We ran DFT (r2SCAN) on the Pd5TlSe (113) surface [P4/mmm] and found that its surface energy is 0.95 J/m².